At the r²SCAN level, the recoil ejection of Cl from the surface of clean Si(100)-p(2×2) buckled-dimer surface after addition of 13.5 Cl atoms per nm² (topmost Cl, bonded to 1 surface Si atom, initial velocity along the outward normal, 1.18 nm² supercell, T = 0 K) (remark: this method missed its lab check on differences between elements' cohesive energies) shows an E_removal (neutral Cl to infinite separation, unrelaxed) of 4.35 eV.